Calculated properties

Cu2 O4 Si1 [P42/nnm] by a test of r2SCAN+U+rVV10's magnetic order (no splitting calculated) (remark: not an altermagnet) => mean AM spin splitting at the HSE06 level 0.000 eV
olivine-type cobalt(III) phosphate by a study of an altermagnet's splitting in HSE06 (with r2SCAN+U's k-mesh correction) (remark: from a coarse k-mesh) => mean AM spin splitting at the HSE06 level 0.017 eV
Mo2 Nb1 O6 [Pc] by HSE => mean AM spin splitting at the HSE06 level 0.056 eV
R-manganese dioxide by a study of an altermagnet's splitting in HSE06 (with r2SCAN+U's k-mesh correction) (remark: from a coarse k-mesh) => mean AM spin splitting at the HSE06 level 0.038 eV